Simulation summary

crystal  system  functional  remark  NQCC C_Q for Ga-71 [MHz]  quadrupolar asymmetry
amorphous InGaZnO4 (cooled at 270 K/ps)  Ga atom (bonded to 4 O at 1.83 to 1.88 Å), defect-free, quenched sample 3  r²SCAN  such values missed their lab check; a learned potential made the glass  14.1  0.38